DFT results

Within r²SCAN+rVV10, monoclinic ZrSe3(001) on a tetragonal Bi2O2Se(103) substrate is found to have a work of separation of 0.342 J/m², a shortest distance across of 3.22 Å and an interface dipole of -0.169 eV.
monoclinic As2Se3(010) on a rhombohedral BaTiF6(01-12) substrate was studied in r²SCAN+rVV10, where its work of separation equals 0.206 J/m², its shortest distance across equals 2.84 Å and its interface dipole equals 0.0262 eV.
the interface between AgMg(110) and Ti-terminated 211 MAX-type Ti2AlC(0001) was studied in r²SCAN+rVV10, where its work of separation equals 3.05 J/m², its work of adhesion (at most twice the metal's surface energy) equals 2.18 J/m², its contact angle equals 0 degrees and its spacing equals 2.50 Å.
trigonal Cs2PtC2(10-10) on an anosovite-type Ta3N5(001) substrate, lattice match 2 was studied in r²SCAN+rVV10, where its work of separation equals 0.811 J/m², its shortest distance across equals 2.81 Å and its interface dipole equals -2.91 eV.
Within r²SCAN+rVV10, cubic Ca(111) on a rhombohedral KLaTe2(0001) substrate, lattice match 2 (remark: this method failed a lab check: work of separation) is found to have a work of separation of 0.150 J/m².
Within r²SCAN+rVV10, cubic AlAs(110) on a tetragonal Ba2CaWO6(112) substrate, lattice match 3 is found to have a work of separation of 1.31 J/m², a shortest distance across of 1.78 Å and an interface dipole of 2.09 eV.
Within r²SCAN+rVV10, orthorhombic YBO3(100) on a cubic PbSe(100) substrate is found to have a work of separation of 0.778 J/m², a shortest distance across of 2.54 Å and an interface dipole of -0.555 eV.
Within r²SCAN+rVV10, cubic ScPt3(110) on a hexagonal LiO(11-20) substrate, lattice match 2 (remark: this method failed a lab check: work of separation) is found to have a work of separation of 4.32 J/m².
the interface between Cu(001) and ζ-Fe2N-type Mo2C(111) was studied in r²SCAN+rVV10, where its work of separation equals 3.38 J/m², its work of adhesion (at most twice the metal's surface energy) equals 3.38 J/m², its contact angle equals 47.7 degrees and its spacing equals 1.14 Å. In experiments on Cu on Mo2C, the work of adhesion is 2.5 J/m² (1373 K, liquid metal, nonreactive, contact angle).
Pm-3n W(110) on Pm-3m SrZrO3(110) was studied in r²SCAN+rVV10 (remark: this method failed a lab check: work of separation), where its work of separation equals 1.94 J/m².
Within r²SCAN+rVV10, tetragonal GeO2(110) on a cubic RuSe2(100) substrate is found to have a work of separation of 1.28 J/m², a shortest distance across of 2.36 Å and an interface dipole of 1.68 eV.
hexagonal Ta3AlC2(0001) on a tetragonal CuAlS2(101) substrate was studied in r²SCAN+rVV10 (remark: this method failed a lab check: work of separation), where its work of separation equals 2.53 J/m².
Within r²SCAN+rVV10, rhombohedral NaScO2(0001) on a hexagonal WSe2(0001) substrate is found to have a work of separation of 0.343 J/m², a shortest distance across of 3.08 Å and an interface dipole of -1.31 eV.
Within r²SCAN+rVV10, tetragonal CuBSe2(101) on an orthorhombic PdS2(001) substrate is found to have a work of separation of 0.473 J/m², a shortest distance across of 2.21 Å and an interface dipole of 0.163 eV.
the interface between In(101) and Zr-terminated orthorhombic perovskite-type SrZrO3(010) was studied in r²SCAN+rVV10 (remark: this method failed a lab check: a work of adhesion's change between two substrates), where its work of separation equals 0.720 J/m², its work of adhesion (at most twice the metal's surface energy) equals 0.723 J/m² and its contact angle equals 66.4 degrees.
Within r²SCAN+rVV10, face-centered cubic Au(100) on a cubic YNiBi(100) substrate (remark: this method failed a lab check: work of separation) is found to have a work of separation of 2.36 J/m².
hexagonal NiSb(10-11) on a cubic ErNiSb(110) substrate was studied in r²SCAN+rVV10 (remark: this method failed a lab check: work of separation), where its work of separation equals 2.07 J/m².
Within r²SCAN+rVV10, Pm-3m ScPt3(100) on Fm-3m TiN(100) is found to have a work of separation of 2.39 J/m², a shortest distance across of 2.30 Å and a contact potential of 2.47 eV.
Within r²SCAN+rVV10, cubic ZrIr3(100) on a cubic MgSe(100) substrate, lattice match 2 (remark: this method failed a lab check: work of separation) is found to have a work of separation of 1.82 J/m².
Within r²SCAN+rVV10, P6/mmm NbAu2(11-20) on Fm-3m Co2MnGe(110) is found to have a work of separation of 3.83 J/m², a shortest distance across of 2.64 Å and a contact potential of 0.394 eV.
Within r²SCAN+rVV10, triclinic Bi4O7(100) on a rhombohedral GeTe(11-20) substrate is found to have a work of separation of 1.59 J/m², a shortest distance across of 1.74 Å and an interface dipole of 0.967 eV.
tetragonal TiAl(001) on a 1T-PtTe2(0001) substrate was studied in r²SCAN+rVV10, where its work of separation equals 2.40 J/m², its shortest distance across equals 2.63 Å and its contact potential equals 0.214 eV.
Pm-3m HfRu(110) on Fm-3m Ca(110), fit 2 was studied in r²SCAN+rVV10, where its work of separation equals 1.97 J/m², its shortest distance across equals 3.02 Å and its contact potential equals 1.58 eV.
Within r²SCAN+rVV10, hexagonal Zr5Si3(0001) on a cubic Ca(111) substrate is found to have a work of separation of 1.82 J/m², a shortest distance across of 2.93 Å and a contact potential of 0.906 eV.